Computed values

α-AlF3 (space group R-3c), interstitial Ti; DD-RSH-CAM; nearest-neighbor Ti-F distance (charge state -3) 2.06 Å
a-Al2O3 with a surface OH coverage of 7.2 per nm², WCl5 adsorbed on a full inhibitor layer of acetylacetone (enol) (bound by Hacac + OH* → C5H7O2* + H2O; 3.6 per nm²), less one molecule per cell,, 1.11 nm² periodic slab model; transition-state theory on optB88-vdW//r²SCAN+rVV10 (remark: not checked against measurements; one patch of a glass that a learned potential made; the slab has a lower form; with estimated vibrations); activation energy for molecular desorption from the Arrhenius equation at 400 °C 1.10 eV; log10 k_des (k_des in s⁻¹) for desorption of the intact molecule at 250 °C 7.5; log10 k_des (k_des in s⁻¹) for desorption of the intact molecule at 400 °C 9.8; log10 k_des (k_des in s⁻¹) for desorption of the intact molecule at 550 °C 11.3
Ga1 In1 O4 Zn1 (space group P2/m), platinum-for-gallium substitution (PtGa), Ga and Zn ordered in rows, charge 0, spin 1/2, about Cs symmetry, nucleus: In with 6 O at 2.14 to 2.23 Å, 3.64 Å from the atom with the most spin, mean of 2 alike; PBEsol on HSE06 geometries; indium-115 quadrupole coupling constant eQV_zz/h 157 MHz; local spin population from Voronoi analysis 0.000 electrons
gas-phase reaction SnH3(NiPr2) → SnH4 + iPrN=CMe2; ωB97M-V//PBE0-D3(BJ) (remark: not checked against measurements); enthalpy of activation at 298 K (one step) 238.9 kJ/mol; single-step Gibbs free energy barrier at 298 K and 1 bar 240 kJ/mol; single-step Gibbs free energy barrier at 500 K and 1 bar 240 kJ/mol; single-step Gibbs free energy barrier at 700 K and 1 bar 239 kJ/mol
cubic zinc-blende AlN with 16.7% of the cations substituted by In, zero stress, one Al40In8N48 special quasirandom structure (SQS); DFT-LDA (remark: not checked against measurements); ΔE relative to wurtzite 29.2 meV per formula unit
reaction MoH2(EtCp)2* → MoH2(cyclo[C(CHCH3)CHCHCHCH])(EtCp)* + H* on Mo(110); rev-vdW-DF2 (remark: this method puts whole depositions too far uphill); energy of reaction with all species adsorbed separately -0.75 eV
bare W(110), reaction Hf(NEtMe)4 → Hf(NEtMe)3* + NEtMe* (Hf(NEtMe)4 = tetrakis(ethylmethylamido)hafnium) at a full inhibitor layer of acetic acid (bound by AcOH → C2H3O2* + ½ H2; 7.4 per nm²), 1.48 nm² cell, gas at 10 Pa; transition-state theory on optB88-vdW//r²SCAN+rVV10 (remark: not checked against measurements; a surface atom is drawn up, over an unknown barrier; from a constrained structure, not a true saddle; the inhibitors move aside, over an unknown barrier; with estimated vibrations); lg(k/s⁻¹) for the reaction starting from the adsorbed state, 250 °C -58.4
monoclinic HfO2 (space group P21/c), interstitial Ta, charge +2, spin 1/2, about C1 symmetry, nucleus: Hf with 7 O at 2.11 to 2.24 Å and 1 Ta at 2.76 Å, 2.76 Å from the atom with the most spin; DD-PBE0 on HSE06 geometries (remark: hardly checked against measurements for such a metal; the isotropic part lacks core polarization); A_iso(¹⁷⁷Hf) 48.2 MHz; ¹⁷⁷Hf anisotropic hyperfine parameter b (A∥ = a + 2b) 9.85 MHz
amorphous gallium zinc oxide with an atomic Ga:Zn ratio of 1:2, Ga atom (bonded to 5 O at 1.81 to 2.15 Å), melt-quench model no. 2, without defects; r²SCAN with semicore states (remark: such values missed their lab check; a learned potential made the glass; the sign means little, as η is near 1); nuclear quadrupole coupling constant C_Q of ⁷¹Ga 30.3 MHz
amorphous 5:1:3 indium-gallium-zinc oxide, O atom (neighbours Zn at 2.02 Å (which has 4 O), Zn at 2.04 Å (4 O), In at 2.18 Å (5 O), In at 2.21 Å (6 O)), melt-quench model no. 3, without defects; r²SCAN ΔSCF (remark: not checked against measurements; a learned potential made the glass); O 1s binding energy relative to the average for oxygen in the defect-free film 0.18 eV
amorphous indium gallium oxide with an atomic In:Ga ratio of 2:1, In atom (neighbours O at 2.02, 2.09 and 2.16 Å; nearest metal In at 3.21 Å; 1.88 Å from the defect) with the most spin in its sphere at an O vacancy (charge +1; the missing O was bonded to 3 In; nearest metals In at 1.9 Å, In at 2.1 Å, In at 2.3 Å, In at 3.4 Å and In at 3.4 Å); LAK on r²SCAN geometries (remark: a learned potential made the glass; this form is never the stable one in HSE06); s-orbital spin population in the atom's PAW sphere 0.102 electrons; p-orbital spin population in the atom's PAW sphere 0.085 electrons; net spin of d character in the atom's projector augmented-wave sphere 0.002 electrons
an interstitial O2 molecule in amorphous In-Zn oxide (In:Zn = 5:1), at a site beside a void where it rests at charge 0 as a triplet O2 molecule, with O bonded to no metal, and O bonded to no metal, Fermi level at the conduction band minimum, against O2 gas; HSE06 (relaxed in HSE06) (remark: a learned potential made the glass; not checked against measurements, and a related check on crystals missed; without dispersion; one site in one model; includes a lasting rearrangement of the glass); defect formation energy, q = -2 0.71 eV